First-principles data

With HISS, we obtain for a substitutional nitrogen impurity (N_O) in low-density (5.24 g cm⁻³) amorphous InGaZnO4 (site-averaged value) (remark: a learned potential made the glass; not checked against measurements, and a related check on crystals missed) a ΔE_rxn of O vacancy filling (½N2 reference, charge 0 → -1, EF = EC, negative when favored) of -0.34 eV and a ΔE_rxn of O vacancy filling (½N2 reference, charge +2 → -1, EF = EC, negative when favored) of -1.37 eV.

With r²SCAN, we obtain for substitutional F on the O site in amorphous In-Ga-O (In:Ga = 3:1) (O site, first-shell In at 2.13, 2.21, 2.31 and 2.64 Å in the undefected cell) (remark: a learned potential made the glass; not checked against measurements; one site in one model) a ΔE_rxn of O vacancy filling (½F2 reference, charge 0 → +1, EF = EC, negative when favored) of -5.72 eV and a ΔE_rxn of O vacancy filling (½F2 reference, charge +2 → +1, EF = EC, negative when favored) of -4.22 eV.

Calculations on Cl on O's site in amorphous In-Ga oxide (In:Ga = 1:1) (at an O site originally bonded to Ga at 1.98 Å, Ga at 2.04 Å, In at 2.16 Å, In at 2.54 Å) with HSE06 (relaxed in HSE06) (remark: a learned potential made the glass; not checked against measurements; one site in one model) yield a ΔE_rxn of O vacancy filling (½Cl2 reference, charge 0 → +1, EF = EC, negative when favored) of -2.27 eV and a ΔE_rxn of O vacancy filling (½Cl2 reference, charge +2 → +1, EF = EC, negative when favored) of -2.56 eV.

Calculations on N on O's site in amorphous In-Ga-Zn oxide (In:Ga:Zn = 5:1:6) (at an O site originally bonded to Zn at 1.97 Å, In at 2.05 Å, In at 2.12 Å, Zn at 2.33 Å) with HISS (remark: a learned potential made the glass; not checked against measurements, and a related check on crystals missed; one site in one model) yield a ΔE_rxn of O vacancy filling (½N2 reference, charge 0 → -1, EF = EC, negative when favored) of 0.39 eV and a ΔE_rxn of O vacancy filling (½N2 reference, charge +2 → -1, EF = EC, negative when favored) of -0.01 eV.

Calculations on substitutional N on the O site in amorphous In-Zn-O (In:Zn = 2:1) (site-averaged value) with DD-PBE0 (remark: a learned potential made the glass; not checked against measurements, and a related check on crystals missed) yield a ΔE_rxn of O vacancy filling (½N2 reference, charge +2 → -1, EF = EC, negative when favored) of 1.31 eV.

With DD-PBE0, we obtain for N_O in amorphous In-Ga-Zn-O (In:Ga:Zn = 3:2:1) (O site, original bond lengths 2.00 Å (Ga) and 2.15, 2.17, 2.23 Å (In)) (remark: a learned potential made the glass; not checked against measurements, and a related check on crystals missed; one site in one model) a ΔE_rxn of O vacancy filling (½N2 reference, charge 0 → -1, EF = EC, negative when favored) of 0.23 eV and a ΔE_rxn of O vacancy filling (½N2 reference, charge +2 → -1, EF = EC, negative when favored) of 0.17 eV.

Calculations on N_O in amorphous In-Ga-Zn-O (In:Ga:Zn = 2:1:2) (O site, original bond lengths Ga–O 1.94 Å, Zn–O 1.98 and 1.99 Å, In–O 2.22 Å) with HSE06 (relaxed in HSE06) (remark: a learned potential made the glass; not checked against measurements, and a related check on crystals missed; one site in one model) yield a ΔE_rxn of O vacancy filling (½N2 reference, charge 0 → -1, EF = EC, negative when favored) of -0.21 eV.

Calculations on F on O's site in amorphous Ga-Zn oxide (Ga:Zn = 1:2) (at an O site originally bonded to Ga at 1.85 Å, Zn at 1.97 Å, Zn at 2.02 Å, Zn at 2.12 Å) with HSE06 (remark: a learned potential made the glass; not checked against measurements; one site in one model) yield a ΔE_rxn of O vacancy filling (½F2 reference, charge 0 → +1, EF = EC, negative when favored) of -4.29 eV and a ΔE_rxn of O vacancy filling (½F2 reference, charge +2 → +1, EF = EC, negative when favored) of -4.91 eV.

With r²SCAN, we obtain for substitutional F on the O site in amorphous Ga-Zn-O (Ga:Zn = 2:1) (O site originally coordinated by three Ga atoms at 1.87, 1.90 and 1.94 Å) (remark: a learned potential made the glass; not checked against measurements; one site in one model) a ΔE_rxn of O vacancy filling (½F2 reference, charge 0 → +1, EF = EC, negative when favored) of -3.81 eV and a ΔE_rxn of O vacancy filling (½F2 reference, charge +2 → +1, EF = EC, negative when favored) of -4.60 eV.

Calculations on substitutional F on the O site in amorphous In-Zn-O (In:Zn = 1:1) (site-averaged value) with r²SCAN (remark: a learned potential made the glass; not checked against measurements; the sites that gave a value needn't be typical) yield a ΔE_rxn of O vacancy filling (½F2 reference, charge 0 → +1, EF = EC, negative when favored) of -4.89 eV.

Calculations on substitutional Cl on the O site in amorphous Ga-Zn-O (Ga:Zn = 1:5) (O site, original bond lengths 1.82 Å (Ga) and 1.94, 2.07, 2.11 Å (Zn)) with HISS (remark: a learned potential made the glass; not checked against measurements; one site in one model) yield a ΔE_rxn of O vacancy filling (½Cl2 reference, charge 0 → +1, EF = EC, negative when favored) of -0.96 eV and a ΔE_rxn of O vacancy filling (½Cl2 reference, charge +2 → +1, EF = EC, negative when favored) of -2.45 eV.

Calculations on N_O in amorphous In-Ga-Zn-O (In:Ga:Zn = 1:1:4) (O site, first-shell Zn at 1.99, 2.03, 2.04 and 2.09 Å in the undefected cell) with DD-PBE0 (remark: a learned potential made the glass; not checked against measurements, and a related check on crystals missed; one site in one model) yield a ΔE_rxn of O vacancy filling (½N2 reference, charge 0 → -1, EF = EC, negative when favored) of -0.67 eV and a ΔE_rxn of O vacancy filling (½N2 reference, charge +2 → -1, EF = EC, negative when favored) of -1.70 eV.